DFT results

r²SCAN predicts that the (103) face of Ag2 Nd1 Si2 in I4/mmm has a surface energy of 1.19 J/m².

r²SCAN predicts that the (20-1) face of Nd3 Rh3 Si1 in C2/m has a surface energy of 0.87 J/m².

r²SCAN+rVV10 gives the (010) face of Hg2 Mg1 Te3 in Cc a surface energy of 0.31 J/m².

r²SCAN predicts that the (112) surface of U2RuC2 in I4/mmm has a surface energy of 1.80 J/m².

r²SCAN gives the (201) surface of BaBiO(BO3) in Pnma a surface energy of 0.41 J/m².

r²SCAN predicts that the (10-13) face of Lu3 Sb2 Se1 in P-3m1 has a surface energy of 0.70 J/m².

r²SCAN gives the (112) face of scheelite-type PbMoO4 a surface energy of 0.34 J/m².

r²SCAN+rVV10 gives the (110) face of Bi2 O6 W1 in Aea2 a surface energy of 0.89 J/m².

r²SCAN+rVV10 gives the (10-3) face of Bi1 Ca1 O3 in P21/c (remark: may be polar) a surface energy of 1.00 J/m².

r²SCAN gives the (012) face of Ag1 Ge1 N1 O1 in Pmc21 (remark: may be polar) a surface energy of 1.19 J/m².

r²SCAN predicts that the (001) face of La1 O9 V3 in P21/m has a surface energy of 0.41 J/m².

r²SCAN+rVV10 gives the (331) surface of antifluorite K2O in Fm-3m a surface energy of 0.41 J/m².

r²SCAN predicts that the (310) face of C1 Sc3 Zn1 in Pm-3m has a surface energy of 1.59 J/m².

r²SCAN predicts that the (01-18) face of N4 Y1 Zr3 in R-3m has a surface energy of 1.48 J/m².

r²SCAN+rVV10 gives the (0001) face of Ge2 Hg1 Sb2 in R-3m a surface energy of 0.59 J/m².

r²SCAN+rVV10 predicts that the (0001) face of shandite-type Pd3Pb2S2 has a surface energy of 0.63 J/m².

r²SCAN predicts that the (010) surface of Cu2ZnSiTeS3 in Cm has a surface energy of 0.48 J/m².

r²SCAN predicts that the (213) face of Pd2 Si1 in I4/mmm has a surface energy of 1.23 J/m².

r²SCAN predicts that the (10-1) face of Fe3 Ir8 in C2/m has a surface energy of 2.75 J/m².

r²SCAN predicts that the (001) face of post-perovskite CaPtO3 has a surface energy of 1.74 J/m².

r²SCAN gives the (112) face of Ag1 In1 Se3 Zn1 in Cm a surface energy of 0.37 J/m².

r²SCAN+rVV10 gives the (11-23) face of As2 Ga2 Rb3 in R-3m a surface energy of 0.14 J/m².

r²SCAN+rVV10 gives the (011) face of Cs1 S4 Sb2 in P-1 a surface energy of 0.23 J/m².

r²SCAN predicts that the (160) face of B1 Pt8 Y2 in Amm2 has a surface energy of 1.58 J/m².